{"formula": "Zn2SiS4", "sg": "I-42m", "xc": "Boltzmann equation in r2SCAN", "relative coherence contribution to the lattice thermal conductivity at 300 K (BTE, r2SCAN) [%]": 0.74, "κph anisotropy (most conductive over least conductive direction) at T = 300 K in r2SCAN": 1.39, "smallest principal value of the lattice thermal conductivity tensor at 300 K calculated with the r²SCAN functional [W/m·K]": 11.76, "average frequency-normalised phonon broadening at 300 K at the r2SCAN level [%]": 1.6, "BTE-calculated mean phonon thermal conductivity κph at 300 K using the r²SCAN functional [W/m·K]": 13.31}
{"formula": "KBaSb", "sg": "P-62m, hexagonal", "xc": "Boltzmann equation in r2SCAN+rVV10", "relative coherence contribution to the lattice thermal conductivity at 300 K (BTE, r2SCAN) [%]": 12.24, "ratio of maximum to minimum directional lattice thermal conductivity at 300 K from the Boltzmann transport equation with the r2SCAN functional": 1.18, "lattice thermal conductivity along the least conductive direction at 300 K (BTE, r2SCAN) [W/m·K]": 0.80, "average relative linewidth ⟨Γ/ω⟩ at 300 K from the r2SCAN phonon Boltzmann equation [%]": 2.32, "BTE-calculated mean phonon thermal conductivity κph at 300 K using the r²SCAN functional [W/m·K]": 0.85}
{"formula": "thiospinel MgCr2S4", "xc": "Boltzmann equation in r2SCAN", "relative coherence contribution to the lattice thermal conductivity at 300 K (BTE, r2SCAN) [%]": 1.87, "average relative linewidth ⟨Γ/ω⟩ at 300 K from the r2SCAN phonon Boltzmann equation [%]": 0.43}
{"formula": "Cd4ZnS5", "sg": "R3m", "xc": "Boltzmann equation in r2SCAN", "relative coherence contribution to the lattice thermal conductivity at 300 K (BTE, r2SCAN) [%]": 1.53, "κph anisotropy (most conductive over least conductive direction) at T = 300 K in r2SCAN": 1.15, "smallest principal value of the lattice thermal conductivity tensor at 300 K calculated with the r²SCAN functional [W/m·K]": 6.90, "average frequency-normalised phonon broadening at 300 K at the r2SCAN level [%]": 1.5, "BTE-calculated mean phonon thermal conductivity κph at 300 K using the r²SCAN functional [W/m·K]": 7.59}